Calculated properties

At the PBEsol on HSE06 geometries level, N_{O}–Al_{Hf} in ordered Hf₀.₅Zr₀.₅O₂ in Pc, no. 7 (polar orthorhombic phase, Hf and Zr in alternate (001) planes, charge +1, spin 1/2, on the O site with 2 Hf and 1 Zr at a mean 2.11 Å, about C1 symmetry, nucleus: Al with 4 O at 1.81 to 2.00 Å and 1 N at 1.93 Å, part of the defect, 1.93 Å from the atom with the most spin) (remark: the isotropic part lacks core polarization) shows a ²⁷Al isotropic hyperfine coupling constant of -31.0 MHz and a ²⁷Al dipolar hyperfine coupling b (A∥ = a_iso + 2b) of 0.73 MHz.